Computed values

Compound; Symmetry; Case; Theory; Result
magnesium zinc oxide (MgZnO2); Pmc2_1; +3% uniaxial strain along [100], other dimensions held; rigid-ion Morse (force field); "energy relative to the unstrained cell 6.102 meV/atom; uniaxial stress, positive in tension 5.393 GPa"
2H-silicon carbide; P6_3mc; +1% biaxial strain in the (0001) plane, other dimensions held; GFN1-xTB (tight binding); "energy relative to the unstrained cell 3.575 meV/atom; mean in-plane stress, positive in tension 4.958 GPa"
Cu2ZnSnS4; I-4; +0.8% biaxial strain in the (001) plane; PET-OMat-S (machine-learned potential); "energy relative to the unstrained cell 0.618 meV/atom; mean in-plane stress, positive in tension 0.604 GPa"
cubic cadmium selenide; F-43m; +0.75% biaxial strain in the (111) plane; PBE+D3(BJ); "energy relative to the unstrained cell 0.779 meV/atom; mean in-plane stress, positive in tension 0.597 GPa"
InS; -; sheet, -2.4% uniaxial strain along a shortest lattice vector; DFT-PBEsol; "energy relative to the unstrained cell 3.452 meV/atom; uniaxial stress, positive in tension -1.441 N/m"
cadmium zinc sulfide (Cd2Zn3S5); R3m; +2.4% biaxial strain in the (0001) plane; Stillinger-Weber (force field); "energy relative to the unstrained cell 11.91 meV/atom; mean in-plane stress, positive in tension 3.587 GPa"
silica; C2; +1.5% biaxial strain in the (001) plane; non-SCC DFTB (tight binding); "energy relative to the unstrained cell 2.842 meV/atom; mean in-plane stress, positive in tension 1.867 GPa"
Pb2ZrTiO6; I4mm; +1% uniaxial strain along [100]; DFT-PBE; "energy relative to the unstrained cell 0.623 meV/atom; uniaxial stress, positive in tension 1.401 GPa"